tetragonal MnIr(110)/α-Pt2Si(101) junction / r2SCAN+rVV10 / ideal work of separation: 3.53 J/m² / minimum interfacial distance: 2.46 Å / contact potential difference V_CPD: -0.18 eV
γ′-Cu3Al(001)/orthorhombic MoO3(100) junction / r2SCAN+rVV10 (remark: this method failed a lab check: work of separation) / ideal work of separation: 1.26 J/m²